In2GaAsSb2 (I-4m2) by DFT-PBEsol => enthalpy of formation -0.1 eV atom⁻¹
cubic In₄Sb₃N (P4̄3m) by DFT-PBE (remark: doubtful: it includes the strain energy of another functional's geometry) => enthalpy of formation 0.1 eV atom⁻¹
hexagonal Nb₂CN (P6̄m2) by SevenNet-l3i5 (machine-learned potential) => enthalpy of formation -0.8 eV atom⁻¹
trigonal SnPbCdSe₃ (P3m1) by LAK => enthalpy of formation -0.6 eV atom⁻¹
orthorhombic ordered NiGe₀.₅Si₀.₅ (Pmm2) by DFT-r2SCAN => enthalpy of formation -0.2 eV atom⁻¹
HfTiSi2 (P4/mmm) by DFT-PBEsol => enthalpy of formation -0.5 eV atom⁻¹
tetragonal AlNiCuTa (P4mm) by DFT-PBEsol => enthalpy of formation -0.3 eV atom⁻¹
AgCu2Sn (P-6m2) by rev-vdW-DF2 => enthalpy of formation 0.2 eV atom⁻¹
tetragonal ZnPb₂Se₂Te (I4/mmm) by SCAN (remark: doubtful: it includes the strain energy of another functional's geometry) => enthalpy of formation -0.4 eV atom⁻¹
trigonal ordered Hg₀.₅Zn₀.₅S (P3m1) by DFT-PBEsol => enthalpy of formation -0.5 eV atom⁻¹
MgZn2S2Te (P3m1) by DFT-PBE => enthalpy of formation -0.8 eV atom⁻¹
tetragonal PdRuHfSi₂ (I4̄m2) by DFT-PBEsol => enthalpy of formation -0.8 eV atom⁻¹